DFT results

Si-rich antiphase boundary on (0 0 1) with displacement vector 1/3[0 0 -1] in C11b WSi2; PBEsol + spin-orbit coupling + Landauer transport (remark: the same calculation in r2SCAN missed its lab check on pure metals' clean boundaries; sensitive to the cell, as the crystal has few channels); specific resistance 3.33 fΩ m²; mean electron reflection probability 32.9 %; Landauer conductance per area 0.09853 ×10¹⁵ S/m²
decomposition of adsorbed cyclo[C(CH2CH3)CH2CH2CH2CH] to adsorbed cyclo[C(CH2CH3)CH2CH2CHCH] and adsorbed H on Si-terminated IrSi(011) (cell axes b < a < c); optB88-vdW//rev-vdW-DF2 (remark: the same calculation in rev-vdW-DF2 missed its lab check); activation barrier from the adsorbed reactant 0.80 eV; energy of the transition state relative to the gas-phase reactant -0.50 eV
nitrogen substituting for oxygen in amorphous indium gallium oxide with In:Ga = 1:1, relative to half a molecule each of N2 and O2, electron chemical potential at the CBM, O site with original nearest neighbours Ga at 1.84, 1.84 Å and In at 2.18 Å; DD-PBE0 (remark: a learned potential made the glass; not checked against measurements, and a related check on crystals missed; one site in one model; includes a lasting rearrangement of the glass); formation energy (charge +1) 5.32 eV
sinoite (Si2N2O), aluminum atom occupying a silicon lattice site (Al_Si), charge +1, spin 1, about C1 symmetry, nucleus: Al with 1 O at 1.67 Å and 3 N at 1.79 to 1.90 Å, part of the defect, 1.88 Å from the atom with the most spin; r²SCAN on HSE06 geometries; net spin on the atom (in its Voronoi cell) -0.011 electrons
SiH adsorbed on the Co(0001) surface; optB88-vdW//rev-vdW-DF2 (remark: the same calculation in rev-vdW-DF2 missed its lab check); formation energy (against SiH4(g) and H2(g)) -0.88 eV
clean Mo(110) surface, Mo(CO)6 adsorbed on a full inhibitor layer of acetylacetone (enol) (bound by Hacac → C5H7O2* + ½ H2; 3.3 per nm²), less one molecule per cell,, simulation cell cross-section 1.54 nm²; transition-state theory on optB88-vdW//r²SCAN+rVV10 (remark: not checked against measurements; with estimated vibrations); Arrhenius activation energy of molecular desorption (250 °C) 0.53 eV; log10 of the rate constant of molecular desorption in s⁻¹ (150 °C) 10.1; log10 of the rate constant of molecular desorption in s⁻¹ (250 °C) 11.3; log10 of the rate constant of molecular desorption in s⁻¹ (350 °C) 12.1
wurtzite AlN with 50% Lu on the cation sublattice, no applied stress, one SQS realization with cell contents Al24Lu24N48, uniformly poled (one domain); DFT (LDA) (remark: the same calculation in r2SCAN+rVV10 missed its lab check); piezoelectric constant d33 53.0 pm/V; piezoelectric constant d31 -20.1 pm/V; piezoelectric constant d15 -2.1 pm/V; piezoelectric constant d33,f of a clamped film (along c) 18.82 pm/V
tetragonal KNb4O5F [P4/mmm], structure optimized with r2SCAN; r²SCAN + spin-orbit coupling + Boltzmann transport with a constant mean free path (remark: the same calculation in r2SCAN missed its lab check; so anisotropic that a polycrystal's value can lie far from the mean); apparent carrier density from the size of the mean Hall coefficient at 295 K 1.46 ×10²² cm⁻³; Hall mobility at 295 K per nm of mean free path 1.22 cm²/(V s)